Calculations on Sr2PdCuH6 in Fm-3m with r2SCAN meta-GGA yield a magnetic moment of 0.00 Bohr magnetons per atom.
With r2SCAN meta-GGA, we obtain for tetragonal Ba2ZrSnO6 in P4/mmm, No. 123 a magnetic moment of 0.00 Bohr magnetons per atom.
Calculations on tetragonal TiSiO4 in I-4, No. 82 with r2SCAN meta-GGA yield a magnetic moment of 0.00 Bohr magnetons per atom.
Calculations on tetragonal Li2PdAs2 in I41/amd, No. 141 with r2SCAN meta-GGA yield a magnetic moment of 0.00 Bohr magnetons per atom.